Simulation summary

Hf₂IrGe (Amm2) by r²SCAN → mass density 14.02 g/cm³, decomposition energy (negative if stable) 16 meV per atom, cohesion energy 6.81 eV per atom, DOS at the Fermi level 0.39 per eV per atom